{"compound": "zinc(II) oxide", "system": "substitutional Si on the Zn site paired with substitutional N on the O site, charge +1, Cs symmetry, local vibrational mode: the highest of 10, shared by the defect's N and Si", "method": "DFT-r2SCAN", "fractional contribution of the defect's nitrogen atom to the kinetic energy of the mode": 0.68, "fractional contribution of the defect's silicon atom to the kinetic energy of the mode": 0.31, "vibration angle of the defect's N atom with respect to the c-axis [°]": 71}
{"compound": "aminated monoclinic HfO2(001) (bridging NH2: 3.8 nm⁻², bridging OH: 3.8 nm⁻²)", "system": "surface Hf atom (bonded to 6 O, and to F of the adsorbate; 1.6 Å below the adsorbate-free surface's top heavy atom) beside reacted F2 (split into F (on N) and F (on Hf)), areal coverage of 0.95 per square nanometer", "method": "PBEsol ΔSCF on r2SCAN+rVV10 geometries", "remark": "its lab check passed, but had no case like this; the surface is metastable, as it has a lower form; its calibration, in a metal, may not carry over; other products may be lower; less sure for a transition metal in a compound", "Hf 4f7/2 BE (vs. E_vac of the adsorbate-free surface, one-point calibration to experiment) [eV]": 20.62}
{"compound": "amorphous In-Ga oxide (In:Ga = 1:5)", "system": "O atom (neighbours Ga at 1.83 Å (which has 4 O), Ga at 1.87 Å (4 O), Ga at 1.89 Å (4 O)), defect-free, quenched sample 4, 1 eV broadening, energy scale calibrated to ZnO's measured peak", "method": "LAK with a full core hole on r2SCAN geometries", "remark": "not checked against measurements; a learned potential made the glass", "peak absorption cross section at the oxygen K edge (1st peak out of 4) [Mb]": 1.53, "X-ray absorption cross-section σ at the 2nd of 4 O K-edge peaks [Mb]": 0.68, "O K-edge absorption cross section at the 3rd of 4 peaks [Mb]": 0.42, "O K-edge absorption cross section at the 4th of 4 peaks [Mb]": 0.42}
{"compound": "near-interface Si dangling bond (three N neighbours) with an extra O, Si3N4 on polar-face Al0.25Ga0.75N", "system": "Si3N4/Al0.25Ga0.75N interface #2 (N-polar, (000-1)), 1.0 Å on the amorphous Si3N4 side", "method": "DFT-r2SCAN", "remark": "one site in one model; a metastable level in HSE06; a lower structure may be missing; the passivant also bonds to other atoms; the same calculation in HSE06 missed its lab check", "Fermi level position above the Al0.25Ga0.75N VBM where the stable charge state changes between 0 and -1 [eV]": 0.62}
{"compound": "O vacancy decorated with 2 H atoms in the interfacial region of orthorhombic Hf0.5Zr0.5O2(100) on amorphous SiO2", "system": "3.0 Å from interface 1, on the orthorhombic Hf0.5Zr0.5O2 side", "method": "DFT-r2SCAN", "remark": "one site in one model; a metastable level in HSE06; the passivant doesn't stay bonded at the defect; its depth differs with its charge; the same calculation in HSE06 missed its lab check", "(+3/+2) charge transition level above the VBM of orthorhombic Hf0.5Zr0.5O2 [eV]": 1.36}
{"compound": "Si0.5Ge0.5(100)-(2×1), with one Cl on each dimer atom", "system": "etch step (*Ge)2GeCl2 → the surface without it + GeCl2(g) (GeCl2 leaving; once the site has reacted with 1 HCl), at the Ge that starts bonded to Cl at 2.17, Cl at 2.18, Ge at 2.45 and Ge at 2.46 Å, whose 2.45 Å bond breaks, whose 2.46 Å bond breaks, 1.22 nm² cell", "method": "transition-state theory on r2SCAN+rVV10", "remark": "this method missed its lab check on barriers; includes the strain of a crowded layer; one random arrangement of the alloy; the products lie above the transition state", "log10 of the barrier-crossing rate constant in s⁻¹ at 25 °C": -11.1, "log10 of the barrier-crossing rate constant in s⁻¹ at 250 °C": 0.0, "log10 of the barrier-crossing rate constant in s⁻¹ at 600 °C": 5.9}
{"compound": "cyclo[C(CH3)(SiCl2)CHCHCHCH]* → cyclo[C(CH3)(SiCl)CHCHCHCH]* + Cl* step on ZrSi2(021) (Si termination, axes c < a < b)", "method": "optB88-vdW//rev-vdW-DF2", "remark": "the same calculation in rev-vdW-DF2 missed its lab check", "forward activation barrier from the adsorbed reactant [eV]": 0.38}
{"compound": "non-crystalline In–Ga–Zn oxide with [In]:[Ga]:[Zn] = 3:2:1", "system": "Ga atom (bonded to 5 O; 3.24 Å from the defect) at interstitial H (charge +1; as a hydroxyl; nearest metals Ga at 2.4 Å, Ga at 2.6 Å, Ga at 2.6 Å, In at 2.6 Å and In at 2.9 Å)", "method": "HSE06 on r2SCAN geometries", "remark": "such values missed their lab check; a learned potential made the glass", "nuclear quadrupole coupling constant C_Q of ⁷¹Ga [MHz]": -26.8}
{"compound": "porous carbon-doped oxide (SiCOH) with a methyl-to-silicon ratio of 2:3 (Si27C18O45H54 supercell)", "system": "reaction Si-CH3 + CH3OH → Si-OCH3 + CH4 of one molecule with one Si-CH3 bond, one bond chosen as representative, 1.83 Å long, coordination 3 O + 1 C at the attacked Si and 3 H + 1 Si at the leaving C, angles to the bond at that C 110°, 110°, 112°", "method": "r2SCAN+rVV10", "remark": "barely checked against measurements; the glass is a bond-switching model; probably about 0.2 eV too low, to judge by coupled cluster on molecules", "energy of the activated complex relative to the free gas and the bare glass [eV]": 1.59, "E_act with respect to the molecule's most favorable state next to the bond [eV]": 2.10}
{"compound": "Si-Ge bond breaking by HF(aq) in SiGe modeled as a Si(GeH3)(OH)2-GeH3 cluster", "system": "explicit solvation by 2 further H2O, 1 mol dm⁻³ etchant, associative mechanism as an alternative to the lowest route found", "method": "r2SCAN-D4/SMD//B3LYP-D4", "remark": "this method missed its lab check; ωB97M-V's barriers for Ge and SiGe are far above those from measured etch rates", "Gibbs free energy of activation ΔG‡ at 25 °C for the greatest climb from the reactants or any previously reached minimum [kJ mol⁻¹]": 62.0}
{"compound": "Ge(110), with one H on each top Ge atom", "system": "etch step (*Ge)GeH3 → *GeH + GeH2(g) (GeH2 leaving; once the site has reacted with 2 H2), 1.36 nm² cell", "method": "r2SCAN+rVV10", "remark": "its k-points omit Γ, so the gap may be too wide", "HOMO level of the slab before the etch step (E_vac = 0) [eV]": -4.99, "E_LUMO (slab, before reaction, vs. vacuum) [eV]": -2.87}
{"compound": "cubic rocksalt (B1) AlN with beryllium and titanium substituting 16.7% and 16.7% of the cations, respectively", "system": "unstressed, disorder represented by a single Al32Be8Ti8N48 quasirandom cell", "method": "DFT (LDA)", "remark": "not checked against measurements", "lattice constant a [angstrom]": 4.025}